First-principles data

We ran DFT (r2SCAN) on O interstitial transport along the (111) twin in MnP-structured NiSi (remark: not checked against measurements; some host atoms leave their sites in the lowest form) and found that its migration barrier along the easiest direction, referenced to bulk is 1.51 eV and its migration barrier in the easiest direction minus the bulk's, plus the segregation energy is -0.46 eV. We ran DFT (PBEsol) on diffusion of the Al self-interstitial along the coincidence interface of RuAl(110) with O-terminated α-quartz SiO2(0001) (coincidence-site match of 10:6 surface cells, θ = 0°, SiO2 strain 1.1%, -1%) (remark: the same calculation in r2SCAN missed its lab check; an idealized interface; not relaxed in its magnetic state; the defect's lowest form includes an antisite, and might come apart; a path might leave an antisite behind; the interface was relaxed in a higher electronic state) and found that its migration barrier along the easiest direction, referenced to bulk is 1.39 eV and its migration barrier in the easiest direction minus the bulk's, plus the segregation energy is -4.32 eV. We ran DFT (r2SCAN) on boundary diffusion of the substitutional-Si/Ni-site-vacancy pair along the Σ3 (111) symmetric tilt boundary with [1-10] tilt axis in CsCl-type NiAl (remark: not checked against measurements; a path might leave an antisite behind; the defect's lowest form includes an antisite, and might come apart; a lower path may exist) and found that its migration barrier along the easiest direction, referenced to bulk is -0.30 eV and its migration barrier in the easiest direction minus the bulk's, plus the segregation energy is -1.59 eV. We ran RPBE on diffusion of the interstitial Cu along the (10-13) twin boundary in WC-type TaN (remark: not checked against measurements; a path might leave an antisite behind) and found that its migration barrier along the easiest direction, referenced to bulk is -2.39 eV and its migration barrier in the easiest direction minus the bulk's, plus the segregation energy is -7.65 eV.